DFT results

amorphous phase of InGaZnO4 (270 K/ps quench), In atom (bonded to 5 O; to 6 O without the defect; 3.49 Å from the defect) at an O vacancy holding one H (charge +1; as H on metal; the missing O was bonded to 1 In and 3 Zn; nearest metals Zn at 1.9 Å, Zn at 2.3 Å, In at 2.6 Å, Zn at 2.9 Å and Ga at 3.2 Å)
functional: r2SCAN meta-GGA
remark: not checked against measurements; a learned potential made the glass; includes a lasting rearrangement of the glass; without the cell's charged background, about 0.2 eV higher per unit of positive charge; with the core hole its sign may differ
In 1s XPS binding energy shift (initial-state approximation) referenced to the mean of all In sites in the defect-free film: -0.28 eV
initial-state In 1s core-level shift (CLS) from the same atom's binding energy in the pristine structure: -0.39 eV

amorphous mixed oxide of indium, gallium and zinc in the atomic proportions 5:1:6, In atom (bonded to 5 O; 3.74 Å from the defect) at an O vacancy (charge 0; the missing O was bonded to 1 In, 1 Ga and 1 Zn; nearest metals Zn at 1.5 Å, Ga at 1.7 Å, In at 2.7 Å, Zn at 3.2 Å and Zn at 3.4 Å)
functional: r2SCAN meta-GGA
remark: not checked against measurements; a learned potential made the glass; it may ionize in a larger cell; with the core hole its sign may differ
In 1s XPS binding energy shift (initial-state approximation) referenced to the mean of all In sites in the defect-free film: -0.08 eV
initial-state In 1s core-level shift (CLS) from the same atom's binding energy in the pristine structure: -0.12 eV